Computed values

Formula & Symmetry & Case & Method & Remark & Result & measured \\
\hline
orthorhombic GaLaPd₄ & Cmmm, #65 & - & r²SCAN+rVV10 & - & volume per atom 18 Å³ per atom & - \\
rhombohedral IrOY₃ & R3̄c, #167 & - & DFT-PBEsol & - & theoretical bandgap 0.0 eV & - \\
Ni2SnCuIn2 & P-6m2 & - & PET-OMat-S (machine-learned potential) & - & formation energy 0.3 eV/atom & - \\
tetragonal AlHfN & P4/nmm, #129 & - & r²SCAN+rVV10 & - & volume per atom 13 Å³ per atom & - \\
double perovskite Ba₂DyO₆Sb & - & - & DFT-PBEsol & - & net magnetic moment μ 0.5 μB per atom & - \\
HfPt8 & I4/mmm & - & DFT (r2SCAN) & - & volume per atom 16 Å³ per atom & - \\
tetragonal AsCuGa₂Se₂ & I4̄m2, #119 & - & PET-MAD-S 1.6 (machine-learned potential) & without LO-TO splitting & ω_max(Γ) 263 cm⁻¹ & - \\
monoclinic C₁₄H₂₄N₂NiO₁₅P₄ & C2/c, #15 & at 1 GPa & mBEEF & - & largest atomic spin magnetic moment 1.679 μB & - \\
monoclinic C₄TaV₂W & C2/m, #12 & - & HSE03 & - & DOS within ~0.2 eV of E_F 0.325 states/eV per atom & - \\
monoclinic Al₂InMg₂ & P2/m, #10 & - & PET-MAD-S 1.6 (machine-learned potential) & without LO-TO splitting & ω_max(Γ) 327 cm⁻¹ & - \\
ScLuO3 & R-3c & on the lattice of YLuO3 & DFT (r2SCAN) & - & ⟨d_NN⟩ 2.058 angstrom; average Sc-site bond length (3 nearest neighbors) 2.009 angstrom & - \\
orthorhombic BiCs₄Cu₂P & Amm2, #38 & - & DFT-PBEsol & - & formation energy -0.3 eV/atom & - \\
tetragonal Al₃Co₂Nb & P4/mmm, #123 & - & hybrid DFT (HSE06) & doubtful: it includes the strain energy of another functional's geometry & formation energy -0.4 eV/atom & - \\
L12 Pt₃V & - & at 1.5 GPa & DFT (r2SCAN) & - & DOS within ~0.2 eV of E_F 0.911 states/eV per atom; spin polarization ratio near the Fermi energy 59.65 %; largest atomic spin magnetic moment 1.610 μB & Pt3V (phase not stated) at ambient pressure: ordered moment 1 μB (for V, 1.7 K, atomically ordered) \\
wurtz-stannite copper zinc germanium selenide & - & on the lattice of Cu2ZnSiSe4 & DFT-PBEsol & - & reflectance at 589 nm 31.80 %; n at 589 nm 3.350; extinction coefficient at 589 nm 0.853; n at 193 nm 1.981; extinction coefficient at 193 nm 2.250 & - \\
trigonal Mg₄Se₇TeZn₄ & P3m1, #156 & - & PET-OMat-S (machine-learned potential) & - & lowest q = 0 optical phonon frequency ν_opt (minus sign if imaginary) 20.55 cm⁻¹ & - \\